DFT results

With ωB97X-D3(BJ), we obtain for the gas-phase protolysis RhCp(CO)2 + HCOOH → Rh(HCOO)(CO)2 + CpH a newly formed Rh–O bond distance in product 1 of 2.11 Å, a first-product Mayer bond order for the newly created Rh–O bond of 0.84, a Hirshfeld charge of Rh in the first product of 0.28 e, a d(H–C) of the new bond in the second product of 1.11 Å and a Mayer bond order (MBO) of the newly formed H–C bond in the second product of 0.92.